Simulation summary

- Se8Sn3Ta, nanosheet: r2SCAN+rVV10 (remark: doubtful) average DOS within approximately ±0.2 eV of the Fermi level 0.234 states/eV per atom
- O5SbTa (I4mm): DFT-PBE calculated electronic band gap 1.73 eV
- RbAg7Fe2O6 (C2/m): PBE+U largest local magnetic moment (spin contribution) 3.710 Bohr magnetons
- Pb2HfTiO6 (R3m): PBE+U electron band mass 0.30 m0
- Fe2MnPt9 (P4/mmm), on the lattice of MnFe2Ni9: DFT-PBE mean NN distance 2.508 Å, mean distance d_avg of the 12 nearest atoms from the Pt site 2.511 Å
- MoO6W (P4/nmm), at 2.5 GPa: DFT-r2SCAN calculated smallest direct gap 0.482 eV
- BaO6PbSn2 (P4/mmm), +2.4% shear strain between [100] and [001]: DFT-PBEsol E(ε) − E(0) 2.116 meV per atom, shear stress component 2.039 GPa
- Hf2O8TiZr (P-42m): MACE-MPA-0+D3(BJ) (machine-learned potential) average volume per atom 10.9 A^3/atom
- Nb6P7Ta (P-6m2): PET-MAD-S 1.6 (machine-learned potential) average volume per atom 15.9 A^3/atom
- GeHfSe8SiSn (P2): DFT-PBEsol average DOS within approximately ±0.4 eV of the Fermi level 0.367 states/eV per atom
- Cr2MnSb3 (P-3m1), -1% biaxial strain in the (0001) plane: DFT-PBEsol (0001) out-of-plane strain 0.757 %
- PX-phase lead titanium oxide, -3% biaxial strain in the (001) plane: DFT-PBE (001) out-of-plane strain 1.617 %